Simulation summary

WC run on hexagonal iron germanide [#191], nonmagnetic calculation (remark: doubtful) finished: mean density of states in a window of roughly ±0.4 eV centred on EF = 1.567 states/eV per atom
DFT (r2SCAN) run on trigonal PbSi2C2Sn [#156], fixed GeSi2C2Sn cell finished: mean density of states in a window of roughly ±0.4 eV centred on EF = 0.271 states/eV per atom
DFT-PBE run on cubic Pt6MgCaO8 [#200] finished: mean density of states in a window of roughly ±0.4 eV centred on EF = 0.211 states/eV per atom
DFT-PBE run on monoclinic Hf2W2S7Se [#6] finished: mean density of states in a window of roughly ±0.4 eV centred on EF = 0.517 states/eV per atom
DFT-PBEsol run on Nb2MoN3 [P-6m2], +3% uniaxial strain along [1-100], other dimensions held finished: mean density of states in a window of roughly ±0.4 eV centred on EF = 0.383 states/eV per atom, E(ε) − E(0) = 16.18 meV per atom, longitudinal stress in uniaxial tension (+) or compression (−) = 16.44 GPa
revTPSS run on orthorhombic Pd2Ti2GeSi [#31] (remark: doubtful: the average over energy may be far from the value at the Fermi level itself, and can even change the other way) finished: mean density of states in a window of roughly ±0.4 eV centred on EF = 0.479 states/eV per atom
DFT-PBE run on spinel CoNi2S4 [Fd-3m], +2.4% biaxial strain in the (001) plane finished: mean density of states in a window of roughly ±0.4 eV centred on EF = 0.558 states/eV per atom
DFT-PBE run on orthorhombic IrRu2MoO8 [#35] finished: mean density of states in a window of roughly ±0.4 eV centred on EF = 0.466 states/eV per atom
WC run on monoclinic NiCo2RuSi8 [#10], under biaxial strain of -3.6% in the (100) plane finished: mean density of states in a window of roughly ±0.4 eV centred on EF = 0.354 states/eV per atom
rev-vdW-DF2 run on orthorhombic W3TaS8 [#25], under biaxial strain of -3% in the (010) plane finished: mean density of states in a window of roughly ±0.4 eV centred on EF = 0.293 states/eV per atom, E(ε) − E(0) = 31.45 meV per atom, mean in-plane normal stress in the tension-positive convention = -9.493 GPa
r²SCAN+D4 run on cubic CsSe2O6 [#227] finished: mean density of states in a window of roughly ±0.4 eV centred on EF = 0.065 states/eV per atom
DFT-PBEsol run on HfNbO4 [Pc] finished: mean density of states in a window of roughly ±0.4 eV centred on EF = 0.417 states/eV per atom